Computed values

Q: What does PBEsol on HSE06 geometries give for H in an interstitial position neighboring a Cl substitutional on O in monoclinic zirconium(IV) oxide (P2$_1$/c) (charge +1, spin 1/2, on the O site with 3 Zr at a mean 2.09 Å, about C1 symmetry, nucleus: Cl with 3 Zr at 2.44 to 2.64 Å and 4 O at 2.65 to 2.81 Å, part of the defect, 2.44 Å from the atom with the most spin) (remark: this charge is never the stable one)?
A: The C$_Q$(³⁵Cl) is 10.8 MHz and the spin density integrated over the atom's Voronoi cell is 0.018 electrons.